{"formula": "Sr5Cu3", "sg": "Fmmm", "case": "Mn_Cu defect (8-fold site), 1/12 substitution", "xc": "DFT (PBEsol)", "near-Fermi-level density of states (DOS, window half-width ≈ 0.4 eV) [states/eV per atom]": 0.749, "spin polarisation in the vicinity of the Fermi level [%]": -10.28, "M_tot per cell [Bohr magnetons]": 3.709, "highest spin moment of any atom [Bohr magnetons]": 4.279}
{"formula": "CaCu7O12", "sg": "Im-3", "case": "neutral V_O defect, calculated in a cell of 40 atoms", "xc": "r2SCAN+D3(BJ)-ATM", "near-Fermi-level density of states (DOS, window half-width ≈ 0.4 eV) [states/eV per atom]": 0.423}
{"formula": "TiPd2", "sg": "I4/mmm", "case": "Hf substituting for Ti, 1 in 9", "xc": "N12", "near-Fermi-level density of states (DOS, window half-width ≈ 0.4 eV) [states/eV per atom]": 0.660}
{"formula": "Zr3VTe8", "sg": "R-3m", "xc": "DFT-LDA", "near-Fermi-level density of states (DOS, window half-width ≈ 0.4 eV) [states/eV per atom]": 0.516, "spin polarisation in the vicinity of the Fermi level [%]": 41.01, "highest spin moment of any atom [Bohr magnetons]": 1.749}
{"formula": "Ag2BiF8", "sg": "C2/m", "xc": "optB88-vdW", "near-Fermi-level density of states (DOS, window half-width ≈ 0.4 eV) [states/eV per atom]": 0.389}
{"formula": "HfTi7N4", "sg": "Imm2", "case": "neutral N vacancy (site 2 of 3), 36-atom cell", "xc": "HSE06 hybrid DFT", "near-Fermi-level density of states (DOS, window half-width ≈ 0.4 eV) [states/eV per atom]": 0.390}
{"formula": "WV3SeTe7", "sg": "Cm", "case": "neutral Va_Te defect (site 5 of 7), calculated in a cell of 36 atoms", "xc": "r2SCAN+rVV10", "near-Fermi-level density of states (DOS, window half-width ≈ 0.4 eV) [states/eV per atom]": 0.294, "spin polarisation in the vicinity of the Fermi level [%]": 43.32, "M_tot per cell [Bohr magnetons]": 11.01, "highest spin moment of any atom [Bohr magnetons]": 1.833}
{"formula": "Cu3PS4", "sg": "P-43m", "case": "neutral S_i defect, calculated in a cell of 32 atoms", "xc": "DFT (PBEsol)", "near-Fermi-level density of states (DOS, window half-width ≈ 0.4 eV) [states/eV per atom]": 0.356}
{"formula": "MgY3Ag4", "sg": "P4/mmm", "xc": "r2SCAN meta-GGA", "near-Fermi-level density of states (DOS, window half-width ≈ 0.4 eV) [states/eV per atom]": 0.679}
{"formula": "Mg3Au2Zn4", "sg": "C2/m", "case": "Li_Zn defect (next to 2 Au, 6 Mg and 2 Zn), 1/16 substitution", "xc": "r2SCAN meta-GGA", "near-Fermi-level density of states (DOS, window half-width ≈ 0.4 eV) [states/eV per atom]": 0.286}
{"formula": "Ba5La3S8", "sg": "R-3m", "case": "Cl_S defect (next to 4 Ba and 2 La), 1/16 substitution", "xc": "SG4", "near-Fermi-level density of states (DOS, window half-width ≈ 0.4 eV) [states/eV per atom]": 0.406}
{"formula": "K2NbSnO6", "sg": "Fm-3m", "case": "neutral Nb vacancy, 40-atom cell", "xc": "DFT (PBEsol)", "near-Fermi-level density of states (DOS, window half-width ≈ 0.4 eV) [states/eV per atom]": 0.833}